First-principles data

r2SCAN+rVV10 gives BaSnH2Cl8 (space group P-1) a H 1s-band center vs. VBM (occupied states) of -5.23 eV, a number of electrons in occupied 3p states per Cl atom of 5.5 and a Cl 3p-band center vs. VBM (occupied states) of -1.57 eV.
DFT-r2SCAN gives SrAc2H4S2 (space group I4/mmm) a S 3p-band center vs. VBM (occupied states) of -1.94 eV.
r2SCAN+rVV10 predicts that monoclinic Ga<sub>2</sub>AtBr (space group C2/m) has a Br 4p-band center vs. VBM (occupied states) of -4.34 eV.
r2SCAN+rVV10 predicts that monoclinic CsAcMnS<sub>4</sub> (space group P2<sub>1</sub>/m) has an Ac 5f-band center vs. VBM (occupied states) of -2.39 eV, a number of electrons in occupied 3p states per S atom of 4.7 and a S 3p-band center vs. VBM (occupied states) of -2.45 eV.
r2SCAN+rVV10 gives orthorhombic Tl<sub>2</sub>CuI<sub>3</sub> (space group Pnnm) an I 5p-band center vs. VBM (occupied states) of -2.34 eV.
r2SCAN+rVV10 gives orthorhombic Rb<sub>2</sub>Mg<sub>3</sub>GeAs<sub>4</sub> (space group C222) an As 4s-band center vs. VBM (occupied states) of -9.87 eV, a number of electrons in occupied 4p states per As atom of 4.4 and an As 4p-band center vs. VBM (occupied states) of -1.78 eV.
DFT-r2SCAN gives monoclinic Ga<sub>3</sub>AsS<sub>3</sub> (space group Cm) an As 4p-band center vs. VBM (occupied states) of -3.17 eV, a number of electrons in occupied 3p states per S atom of 4.5 and a S 3p-band center vs. VBM (occupied states) of -3.28 eV.
r2SCAN+rVV10 predicts that RbSnBr2Cl (space group I4/mcm) has a Br 4p-band center vs. VBM (occupied states) of -3.75 eV, a number of electrons in occupied 3p states per Cl atom of 5.5 and a Cl 3p-band center vs. VBM (occupied states) of -4.05 eV.
r2SCAN+rVV10 gives rhombohedral RbBiSeS (space group R3m) a Se 4p-band center vs. VBM (occupied states) of -1.41 eV, a number of electrons in occupied 3p states per S atom of 4.9 and a S 3p-band center vs. VBM (occupied states) of -1.60 eV.
r2SCAN+rVV10 predicts that triclinic ordered KSbSe<sub>0.5</sub>S<sub>1.5</sub> (space group P1) has a Se 4p-band center vs. VBM (occupied states) of -1.91 eV, a number of electrons in occupied 3p states per S atom of 4.8 and a S 3p-band center vs. VBM (occupied states) of -2.21 eV.
r2SCAN+rVV10 predicts that monoclinic Cs<sub>4</sub>InBr<sub>7</sub> (space group C2) has a Br 4p-band center vs. VBM (occupied states) of -1.42 eV.
r2SCAN+rVV10 predicts that monoclinic NaZnInCl<sub>4</sub> (space group P2<sub>1</sub>/m) has a Cl 3p-band center vs. VBM (occupied states) of -2.42 eV.
r2SCAN+rVV10 predicts that monoclinic LaZnInSe<sub>3</sub> (space group P2<sub>1</sub>/m) has an In 5s-band center vs. VBM (occupied states) of -2.91 eV, a number of electrons in occupied 5p states per In atom of 1.1, a number of electrons in occupied 4p states per Se atom of 4.8 and a Se 4p-band center vs. VBM (occupied states) of -2.37 eV.
r2SCAN+rVV10 gives trigonal Hg<sub>3</sub>ZrS<sub>2</sub>Cl<sub>6</sub> (space group P-3m1) a Cl 3p-band center vs. VBM (occupied states) of -1.64 eV.
r2SCAN+rVV10 predicts that Cs2MnP2Se6 (space group P21/c) has a Se 4p-band center vs. VBM (occupied states) of -2.39 eV.
r2SCAN+rVV10 predicts that monoclinic Ba<sub>2</sub>SiAs<sub>2</sub> (space group P2<sub>1</sub>/c) has an As 4p-band center vs. VBM (occupied states) of -2.07 eV.
DFT-r2SCAN gives rhombohedral Rb<sub>3</sub>(B<sub>12</sub>H<sub>12</sub>)Cl (space group R-3m) a Cl 3p-band center vs. VBM (occupied states) of -0.17 eV.
r2SCAN+rVV10 gives K4NiP2S8 (space group P-1) a S 3p-band center vs. VBM (occupied states) of -2.74 eV.
r2SCAN+rVV10 gives orthorhombic RbIn<sub>2</sub>SnBr<sub>5</sub> (space group Cmc2<sub>1</sub>) a Sn 5s-band center vs. VBM (occupied states) of -5.35 eV, a number of electrons in occupied 5p states per Sn atom of 1.4, a number of electrons in occupied 4p states per Br atom of 5.4 and a Br 4p-band center vs. VBM (occupied states) of -2.55 eV.
r2SCAN+rVV10 predicts that K2BiSbS4 (space group P2/m) has a Sb 5s-band center vs. VBM (occupied states) of -7.61 eV, a number of electrons in occupied 5p states per Sb atom of 2.2, a number of electrons in occupied 3p states per S atom of 4.9 and a S 3p-band center vs. VBM (occupied states) of -2.17 eV.
r2SCAN+rVV10 predicts that tetragonal KSn<sub>2</sub>Cl<sub>5</sub> (space group I4/mcm) has a Cl 3p-band center vs. VBM (occupied states) of -2.29 eV.
r2SCAN+rVV10 predicts that rhombohedral ordered TlBa<sub>0.5</sub>Ca<sub>0.5</sub>I<sub>3</sub> (space group R3) has an I 5p-band center vs. VBM (occupied states) of -1.38 eV.
r2SCAN+rVV10 predicts that monoclinic Bi<sub>3</sub>S<sub>4</sub>Cl (space group C2/m) has a Cl 3p-band center vs. VBM (occupied states) of -2.38 eV.
r2SCAN+U+rVV10 gives rhombohedral Tl<sub>2</sub>SrMnCl<sub>6</sub> (space group R-3) a Cl 3p-band center vs. VBM (occupied states) of -1.85 eV.